First-principles data

With hybrid DFT (HSE06), we obtain for Na in an interstitial position in wurtzite gallium(III) nitride (charge +1) a smallest eigenvalue of the on-site force-constant matrix of Na of 12.0 eV/Å², a middle eigenvalue of the on-site force-constant matrix of Na of 17.7 eV/Å² and an on-site force constant of Na along the stiffest direction of 17.7 eV/Å².

With hybrid DFT (HSE06), we obtain for Na in an interstitial position in β-silicon nitride (charge +1) (remark: rough, as an atom is too loosely held to be harmonic) a smallest eigenvalue of the on-site force-constant matrix of Na of 0.4 eV/Å², a middle eigenvalue of the on-site force-constant matrix of Na of 6.9 eV/Å² and an on-site force constant of Na along the stiffest direction of 6.9 eV/Å².